Calculated properties

Within r2SCAN-D4/SMD//B3LYP-D4 with 12 explicit outer waters, the reaction [Ge(OH)$_5$]⁻ + C$_4$H$_6$O$_6$ ⇌ [Ge(C$_4$H$_4$O$_6$)(OH)$_3$(H$_2$O)]⁻ + H$_2$O in aqueous solution (ligand, in any protonation state: L-tartrate) (remark: not checked against measurements, and ωB97M-V/SMD's mean absolute error on binding constants is 1.8 log units) is found to have a log10 of the equilibrium constant at 25 °C of 12.1.
the aqueous equilibrium [As(OH)3] + H3PO4 ⇌ [As(H2PO4)(OH)2] + H2O (ligand, in any protonation state: phosphate) was studied in LC-ωPBE-D3(BJ)/SMD//B3LYP-D4 with no outer waters (remark: not checked against measurements, and ωB97M-V/SMD's mean absolute error on binding constants is 8.1 log units), where its log10 of the equilibrium constant at 25 °C equals 0.0.
the reaction [ReO$_3$(OH)(H$_2$O)] + HF ⇌ [ReO$_3$F(H$_2$O)$_2$] in aqueous solution was studied in DLPNO-CCSD(T)/CBS//B3LYP-D4 plus ωB97M-V/SMD solvation with no outer waters (remark: not checked against measurements, and ωB97M-V/SMD's mean absolute error on binding constants is 8.1 log units), where its log10 of the equilibrium constant at 25 °C equals 2.2.
Within PBE0-D3(BJ)/SMD//B3LYP-D4 with no outer waters and a literature proton hydration energy, the aqueous equilibrium [TaO(OH)3(H2O)2] + H3P2O7⁻ + H⁺ ⇌ [Ta(H2P2O7)(OH)3(H2O)] + 2 H2O (ligand, in any protonation state: pyrophosphate) (remark: not checked against measurements, and ωB97M-V/SMD's mean absolute error on binding constants is 8.1 log units) is found to have a log10 of the equilibrium constant at 25 °C of 17.5.